[B3PW91] BaSrZrS4 (I4mm): calculated smallest direct gap = 1.925 eV